First-principles data

- Mo3TlSe3 [P63/m]: r2SCAN+rVV10 thallium 6s occupation number per atom 1.9, occupied Tl 6s band centre relative to E_F -5.78 eV, thallium 6p occupation number per atom 1.0, molybdenum 4d occupation number per atom 5.2, occupied Mo 4d band centre relative to E_F -3.19 eV, selenium 4p occupation number per atom 4.4
- Ga2Cu3Dy [P6/mmm]: r2SCAN meta-GGA density of electronic states at ε_F 0.41 per eV per atom
- Sn4InBa [Immm]: r2SCAN meta-GGA Ba-5d N(E_F) per eV per Ba atom 0.39, In-5s N(E_F) per eV per In atom 0.081, In-5p N(E_F) per eV per In atom 0.24, Sn-5s N(E_F) per eV per Sn atom 0.052, Sn-5p N(E_F) per eV per Sn atom 0.27
- Rb6GeBr8 [R-3]: r2SCAN+rVV10 shifted to the HSE06 gap static index of refraction (electronic only) 1.77, ε_inf 3.13, index of refraction at 589 nm 1.82, static electronic birefringence 0.002, refractive-index anisotropy at 589 nm 0.003, reciprocal dispersive power 21
- Al7Cu2YCa2 [R-3m]: r2SCAN meta-GGA calculated band gap 0.00 eV
- PuCuCs2Br6 [C2/m]: r2SCAN+U unsigned on-site spin magnetic moment (Pu, w/ SOC) 4.64 Bohr magnetons, total spin magnetic moment with spin-orbit coupling 4.86 μB per formula unit
- Sr8AuGa2 [C2/m]: r2SCAN meta-GGA C46 2.8 GPa
- C5H8NO8PSr2 [P-1]: r2SCAN+rVV10 C11 94.8 GPa, C12 28.0 GPa, C13 14.1 GPa, C22 87.8 GPa, C23 18.6 GPa, C33 37.8 GPa
- KHC4O4F2 [Pbcm]: r2SCAN+rVV10 conduction-band density-of-states effective mass 1.8 m₀, N_C (300 K) 6e+19 per cm³, energy separation between the two lowest conduction bands 0.00 eV, hole mass 7.1 m₀, density of states effective mass of holes 11 m₀, valence-band effective DOS at 300 K 9.5e+20 per cm³
- Ca3Co2Si4O14 [C2/c]: r2SCAN+U conduction-band density-of-states effective mass 6.8 m₀, N_C (300 K) 4.4e+20 per cm³, splitting between the lowest CB and the next like-spin CB 0.18 eV, energy distance to the bottom of the conduction band of opposite spin 0.14 eV, hole mass 6.5 m₀, density of states effective mass of holes 6.2 m₀
- Sc10Ga3As3 [P-62m]: r2SCAN meta-GGA plasma frequency 1.47 eV, r.m.s. Fermi speed 1.95 ×10⁵ m/s, ρ_0 × λ 47.7 ×10⁻¹⁶ Ω m², lowest free-carrier plasma energy 1.12 eV, maximum plasma energy ħω_p 1.62 eV, electrical resistivity times electron mean free path (ρ·λ) for transport along the best axis 41.1 ×10⁻¹⁶ Ω m²
- Pt9Mg2Ge [P4/mmm]: r2SCAN meta-GGA principal component of the electric field gradient at the magnesium site 0.03 ×10²¹ V/m², principal component of the electric field gradient at the germanium site 0.73 ×10²¹ V/m², Ge quadrupolar asymmetry parameter η_Q 0.00, absolute value of the nuclear quadrupole coupling constant of germanium 3.46 MHz, highest nuclear quadrupole resonance frequency of germanium 0.577 MHz